C8H2Cl4O4 (space group C2/m) (at 1.5 GPa) was studied in DFT-LDA (remark: doubtful), where its effective mass of electrons equals 2.16 m0.
Within optB88-vdW, tetragonal Hf4CoP (space group P4/mcc, No. 124) is found to have an atomic volume of 17.9 Å³ per atom.
Within DFT (PBEsol), Cu2In2SiGeSe8 (space group C2) is found to have an effective mass of electrons of 0.13 m0.
Within HSE06 hybrid DFT, monoclinic FeSeO (space group P2_1/c, No. 14) is found to have a smallest first-neighbour distance of selenium of 1.845 angstrom and a distance from Se to its farthest first-shell neighbor of 2.369 angstrom.
orthorhombic BaP2O4H4 (space group Ccce, No. 68) (+1% uniaxial strain along [001]) was studied in MS-B86bl, where its hole effective mass (harmonic mean over directions) equals 1.543 m0.
CrS (space group P63/mmc) (+1.2% biaxial strain in the (0001) plane) was studied in DFT (PBEsol), where its calculated bandgap equals 0.00 eV.
cubic Fe3Zn (space group Fm-3m, No. 225) was studied in DFT-LDA (remark: doubtful: it includes the strain energy of another functional's geometry), where its formation energy from the elements equals 0.09 eV/atom.
Within rev-vdW-DF2, trigonal Mo2SSe2Te (space group P3m1, No. 156) (+3% biaxial strain in the (0001) plane, other dimensions held) is found to have an E_strained − E_unstrained of 22.89 meV/atom and an average in-plane stress (σxx + σyy)/2 (tensile > 0) of 5.639 GPa.